{"formula": "CdHgOSe", "sg": "Pca21", "case": "hole transport", "xc": "r2SCAN+SOC", "remark": "The undoped crystal's own electrons and holes change the coefficient by 10 μV/K or more up to 10²⁰ per cm³ at 300 K, up to 10²¹ at 600 K and up to 10²¹ at 900 K, and the second set's often at heavier doping and lower temperature too. Those values, of which some even have their sign reversed, hang on the overlap, and on giving electrons and holes the same relaxation time. r2SCAN can close a real gap. HSE06 gives these bands a gap of 0.16 eV", "Seebeck coefficient α for a doping density of 1e+18/cm³ at room temperature [μV/K]": -36, "Seebeck coefficient α for a doping density of 1e+19/cm³ at room temperature [μV/K]": -20, "Seebeck coefficient α for a doping density of 1e+20/cm³ at room temperature [μV/K]": 96, "Seebeck coefficient α for a doping density of 1e+21/cm³ at room temperature [μV/K]": 90}
{"formula": "Al2Zn3SeS5", "sg": "R3", "case": "n-type carriers", "xc": "HSE06+SOC", "Seebeck coefficient α for a doping density of 1e+18/cm³ at 600 K [μV/K]": -397, "Seebeck coefficient α for a doping density of 1e+19/cm³ at 600 K [μV/K]": -208, "Seebeck coefficient α for a doping density of 1e+20/cm³ at 600 K [μV/K]": -88}